Computed values

orthorhombic In<sub>4</sub>GaAsP<sub>4</sub> [Imm2] by HSE06 hybrid DFT → average electron effective mass 0.08 m₀
tetragonal Ag₂CuTaTe₄ [P4̄2m, tetragonal] by r2SCAN meta-GGA → average electron effective mass 1.03 m₀
tetragonal AuBiO<sub>4</sub> [I-4] by optB88-vdW → average electron effective mass 0.54 m₀
monoclinic Ag<sub>2</sub>PbCl<sub>4</sub> [C2/m] by GFN1-xTB (tight binding) → average electron effective mass 2.07 m₀
rhombohedral CsNa<sub>2</sub>BiF<sub>6</sub> [R3] by r²SCAN+rVV10 → average electron effective mass 0.83 m₀
trigonal RbLiSnCl<sub>6</sub> [P312] by DFT (PBEsol) → average electron effective mass 0.97 m₀
tetragonal AuBiF<sub>4</sub> [I4<sub>1</sub>/amd] by r²SCAN+D4 → average electron effective mass 1.84 m₀
orthorhombic Cs<sub>2</sub>PdH<sub>3</sub>Cl [Amm2] by AM05 → average electron effective mass 0.46 m₀
monoclinic Ge<sub>2</sub>Zn<sub>3</sub>O<sub>5</sub> [Cm] by BEEF-vdW → average electron effective mass 0.75 m₀
Mg2Hg2SSe3 [P3m1] by r2SCAN meta-GGA → average electron effective mass 0.09 m₀
trigonal Al<sub>6</sub>As<sub>5</sub>Sb [P3m1] by vdW-DF3-opt2 → average electron effective mass 0.32 m₀
trigonal CaPbWO<sub>6</sub> [P312] by DFT (PBEsol) → average electron effective mass 0.48 m₀
rhombohedral Ca<sub>3</sub>Ta<sub>2</sub>O<sub>8</sub> [R-3m] by DFT-LDA → average electron effective mass 0.45 m₀
trigonal HgMg<sub>2</sub>SSe<sub>2</sub> [P3m1] by DFT (PBEsol) → average electron effective mass 0.09 m₀
tetragonal Sr<sub>3</sub>CaS<sub>2</sub>O<sub>2</sub> [P4/mmm] by rSCAN → average electron effective mass 0.43 m₀
hexagonal Ag<sub>2</sub>GaAlO<sub>4</sub> [P-6m2] by r2SCAN meta-GGA → average electron effective mass 0.47 m₀
monoclinic WRe<sub>2</sub>S<sub>2</sub>Se<sub>4</sub> [Cm] by r2SCAN meta-GGA (remark: doubtful: the gap is so narrow that the bands may be inverted) → average electron effective mass 0.87 m₀
MgHgS2 [P3m1] by DFT (PBEsol) → average electron effective mass 0.10 m₀
monoclinic LaInSe<sub>2</sub> [P2<sub>1</sub>] by r2SCAN meta-GGA → average electron effective mass 0.58 m₀
tetragonal LiAgAl<sub>2</sub>Te<sub>4</sub> [I-42m] by BEEF-vdW → average electron effective mass 0.17 m₀
monoclinic Sr<sub>2</sub>CdPbS<sub>4</sub> [P2/m] by r2SCAN meta-GGA → average electron effective mass 0.29 m₀
cubic Tl<sub>2</sub>CdZnF<sub>6</sub> [Fm-3m] by DFT (PBEsol) → average electron effective mass 0.58 m₀
tetragonal KNaCdTe<sub>2</sub> [I-4m2] by vdW-DF3-opt1 → average electron effective mass 0.14 m₀
tetragonal Li<sub>2</sub>ZnGeTe<sub>4</sub> [I-4] by BLYP → average electron effective mass 0.54 m₀
orthorhombic PbLaAgSeTe<sub>2</sub> [Cmcm] by DFT-LDA → average electron effective mass 0.23 m₀
MgGe2S2Se [I4/mmm] by DFT (PBEsol) → average electron effective mass 0.14 m₀
orthorhombic Cu<sub>2</sub>SiS<sub>2</sub>Se [Imm2] by DFT (PBEsol) (remark: doubtful: the gap is so narrow that the bands may be inverted) → average electron effective mass 0.30 m₀
rhombohedral Sc<sub>4</sub>Ga<sub>3</sub>N<sub>7</sub> [R3m] by DFT (PBEsol) → average electron effective mass 0.39 m₀
tetragonal MgAl<sub>2</sub>Se<sub>4</sub> [I-42m] by r2SCAN meta-GGA → average electron effective mass 0.22 m₀
rhombohedral CaMnSi<sub>2</sub>O<sub>6</sub> [R-3] by r²SCAN+rVV10 → average electron effective mass 0.41 m₀
monoclinic Li<sub>2</sub>YSbTe<sub>4</sub> [P2/m] by rMGGAC (remark: doubtful) → average electron effective mass 0.33 m₀
rhombohedral ZnSe<sub>2</sub>C<sub>2</sub>O<sub>6</sub>F<sub>6</sub> [R-3] by DFT-LDA → average electron effective mass 0.94 m₀